Computed values

AlCdCl₆Cs (P312, no. 149)
functional: r²SCAN+rVV10 shifted to the HSE06 gap
refractive index at 589 nm (across c): 1.69
refractive index at 589 nm (along c): 1.67

CaIrNi₄ (Cmmm, no. 65)
functional: r2SCAN meta-GGA
interband ε2 (0.5 eV): 80
interband ε2 (0.75 eV): 62
interband ε2 (1 eV): 43
interband ε2 (1.25 eV): 34
interband ε2 (1.5 eV): 30
interband ε2 (2 eV): 26

Rb₃Sb₃Se₈U (R-3m, no. 166)
functional: r²SCAN+rVV10
volume: 32.3 Å³ per atom

K₆OS₆Si₂ (P2₁/c, no. 14)
functional: r²SCAN+rVV10
volume: 25.8 Å³ per atom

B₄Mn₂Nb (Immm, no. 71)
functional: r2SCAN meta-GGA
reflectance (450 nm): 49 %
reflectance (550 nm): 53 %
reflectance (633 nm): 56 %
reflectance (650 nm): 56 %

FMnRaSb (P4/nmm, no. 129), 121Sb Mössbauer spectrum
functional: r²SCAN+rVV10
isomer shift against InSb (Sb): 1.41 mm/s
quadrupole coupling (Sb): 1.41 mm/s
field gradient Vzz (Sb): -3.22 ×10²¹ V/m²
field gradient's asymmetry (Sb): 0.00

C16H20O (P-1)
functional: r²SCAN+rVV10 shifted to the HSE06 gap
refractive index at 589 nm (at 13° from b): 1.61
refractive index at 589 nm (at 38° from a): 1.77
refractive index at 589 nm (at 21° from c): 1.85

Ba₈N₈Ru₃ (C2/m, no. 12)
functional: r2SCAN meta-GGA
nearest neighbours (Ru–N): 1.81 Å
nearest neighbours (Ba–N): 2.72 Å

C₁₂H₁₀Br₂Se₂ (P2₁, no. 4)
functional: r²SCAN+rVV10
formation energy: 0.01 eV per atom

AgCu7F12 (R-3)
functional: r²SCAN+U
net magnetic moment: 0.20 μB per atom

RbAg2SnCl8 (P-1)
functional: r²SCAN+rVV10
states at Fermi level with spin-orbit coupling: 0.14 per eV per atom

Nb₂S₇Sb₂ (Imm2, no. 44), 121Sb Mössbauer spectrum
functional: r²SCAN+rVV10
isomer shift against InSb (Sb): -3.91 mm/s
quadrupole coupling (Sb): 9.29 mm/s
field gradient Vzz (Sb): -21.2 ×10²¹ V/m²
field gradient's asymmetry (Sb): 0.36